Calculated properties

Fe5Ni6Ge (Immm, No. 71), (001) face, t_film = 10.5 Å
functional: GGA-PBEsol
surface energy: 2.87 J/m2

Sr2Zn2GeSn (P-6m2, No. 187), (11-20) face, t_film = 4.5 Å
functional: DFT-LDA
electron affinity: 3.11 eV

TaW2Mo (Imm2, No. 44)
functional: EAM (force field)
volume: 16.3 Å³/atom

PtAg3 (C2/m, No. 12)
functional: GGA-PBEsol
lowest optical phonon at the zone centre (negative if imaginary): 81.08 cm⁻¹

Nb2WTiO8 (Cmmm), (100) surface, 10.2 Å film
functional: HSE
density of states within about 0.2 eV of the Fermi level: 0.237 states/eV per atom

Al2Se3 (P3m1, No. 156), two-dimensional crystal, 2 ML
functional: HLE17
remark: doubtful
electron affinity: 7.76 eV

Pd2NiAu (P4/mmm, No. 123), (110) face, t_film = 3.9 Å
functional: HSE12
computed band gap: 0.00 eV

Cs2MgSn (Cmcm, No. 63)
functional: BEEF-vdW
mean electron effective mass: 0.14 m_e

InGaS3 (P61, No. 169), neutral S vacancy (site 1 of 3), 30-atom cell, μi = μi(pure element)
functional: PBEsol+D3(BJ)
remark: doubtful: it includes the strain energy of another functional's geometry
formation energy: 2.84 eV

ScGaAl8N10 (Cm, No. 8)
functional: r²SCAN
volume: 10.9 Å³/atom

Cd5ZnS5Se (Cm, No. 8), neutral Se-on-S antisite defect (site 4 of 5), 36-atom cell, μi = μi(pure element)
functional: r2SCAN+D4
formation energy: 0.23 eV

Cu2Ga4S6IBr (P1, No. 1)
functional: r²SCAN
mean electron effective mass: 0.24 m_e

BaMnP (P4/nmm, No. 129)
functional: r²SCAN
computed band gap: 0.00 eV

La2NiRuO6 (P21/c, No. 14), Ni-site Sb, 1/4 substitution
functional: HSE
computed widest gap near the Fermi level: 1.013 eV
net spin moment of the cell: 11 μB
largest spin moment on one atom: 1.737 μB

Zr2HfTaC2N2 (C2/m, No. 12)
functional: HSE
computed band gap: 0.00 eV

W3Mo4 (I4/mmm, No. 139), neutral Mo vacancy (site 2 of 2), supercell of 35 atoms, under molybdenum-rich conditions
functional: SevenNet-0 (machine-learned potential)
formation energy: 2.25 eV

CoSn2 (I4/mcm, No. 140), Sn-site Pb, 1/16 substitution
functional: HSE
substitution energy: 0.65 eV

RbKCaH4 (I4mm, No. 107), (100) face, t_film = 6.6 Å
functional: HSE
ionization energy: 4.57 eV

YRh4Si2 (P42/mnm, No. 136), Si-site Sb, 1/8 substitution
functional: GGA-PBEsol
substitution energy: 1.43 eV

TaRhAl2 (P4/mmm)
functional: HSE
density of states within about 0.4 eV of the Fermi level: 0.236 states/eV per atom

CsPbBr3 (R-3c), Bi substituting for Pb, 1 in 6
functional: HSE
remark: doubtful: it includes the strain energy of another functional's geometry
substitution energy: 2.24 eV

Hf3S4SeTe (Cm, No. 8), two-dimensional crystal, 2 ML
functional: r2SCAN+D3(BJ)
cleavage energy: 0.32 J/m2

Sc6TeO12 (R-3, No. 148), Sc-site Ga, 1/12 substitution
functional: r2SCAN+rVV10
remark: doubtful: the cell isn't fully relaxed
substitution energy: 5.05 eV

RuB (Immm, No. 71)
functional: GGA-PBEsol
computed band gap: 0.00 eV